{"formula": "monoclinic SnHgCu2SSe3", "sg": "Cm", "xc": "r2SCAN", "lattice constant a [Å]": 8.186, "lattice constant b [Å]": 8.206, "lattice constant c [Å]": 6.976}
{"formula": "TaMoN", "sg": "P4/nmm", "case": "(101) surface, 11.4 Å film", "xc": "r2SCAN", "calculated band gap [eV]": 0.00}
{"formula": "hexagonal zinc telluride (ZnTe)", "sg": "P6422", "case": "substitutional arsenic on the zinc site, 1 out of 12", "xc": "r2SCAN+rVV10", "substitution energy [eV]": 2.25}
{"formula": "CoCl3", "sg": "R-3", "case": "sheet, 3 layers", "xc": "LDA", "electron affinity [eV]": 5.68}
{"formula": "orthorhombic PdTi5", "sg": "Cmmm", "xc": "r2SCAN", "formation energy [eV/atom]": -0.18}
{"formula": "Ta3Pt4", "case": "(110) film, about 7 Å thick, with Nb for the outermost Ta", "xc": "r2SCAN", "calculated band gap [eV]": 0.00}
{"formula": "TlCdCrCl6", "sg": "P312", "case": "neutral Cd-on-Cl antisite, 27-atom cell, from the pure elements", "xc": "r2SCAN", "formation energy [eV]": 2.90}
{"formula": "tetragonal In2Ni2Ca", "sg": "I4/mmm", "case": "(100) surface, slab thickness = 4.3 Å", "xc": "HSE06", "calculated band gap [eV]": 0.00}